Simulation summary

Q: What does B1WC give for C8H7ClO2Ru (space group P-1) (+3% biaxial strain in the (001) plane, other dimensions held)?
A: The calculated smallest direct gap is 3.996 eV.

Task: estimate the PBEsol0 result for CSe2 (space group P4_2/mnm).
Answer: calculated energy band gap 3.94 eV

Q: What does DFT (PBEsol) give for Rb2CdZnF6 (space group Fm-3m)?
A: The Hill shear modulus is 30.08 GPa, the VRH Young's modulus is 79.16 GPa, the c11 is 125.3 GPa, the c12 is 44.88 GPa and the c44 is 24.74 GPa.

Q: What does DFT (r2SCAN) give for ZrVCu2Sn4 (space group P4mm)?
A: The bulk modulus K is 105 GPa.

Task: estimate the PBEsol+SOC result for CoCrCl6 (space group R-3).
Answer: net magnetization 0.12 μB/atom

Q: What does BEEF-vdW give for ZrHfSnTe6 (space group P3m1) (remark: without LO-TO splitting)?
A: The highest optical phonon frequency at Γ is 201 cm^-1.

Task: estimate the hybrid DFT (HSE06) result for Pb7Bi2 (space group P-31m) (-2.4% biaxial strain parallel to (0001), zero out-of-plane strain) (remark: doubtful: the k-mesh, or the interpolation on it, may be too coarse).
Answer: electronic density of states near the Fermi level (within about 0.2 eV) 0.562 states/eV per atom, total energy per atom referenced to zero strain 13.05 meV/atom and average in-plane stress (σxx + σyy)/2 (tensile > 0) -2.792 GPa

Q: What does hybrid DFT (HSE06) give for YSc2Au3 (space group P4/mmm) (remark: doubtful: it includes the strain energy of another functional's geometry)?
A: The heat of formation is -0.86 eV/atom.

Q: What does revTPSS give for Kr (space group Fm-3m) (under 1.5 GPa pressure)?
A: The calculated energy band gap is 7.90 eV.
In experiments on Kr (solid, Fm-3m) at ambient pressure, the band gap is 11.61 eV.

Task: estimate the DFT-LDA result for In2GaAlSb4 (space group R3m).
Answer: calculated energy band gap 0.00 eV

Task: estimate the HSEsol result for BeZnSnGeP4 (space group Ama2).
Answer: calculated energy band gap 0.65 eV

Q: What does hybrid DFT (HSE06) give for HfPd6Al (space group Cmmm) (Cmmm order) (remark: doubtful: it includes the strain energy of another functional's geometry)?
A: The relative energy vs. P4/mmm ordering is 15.46 meV/atom.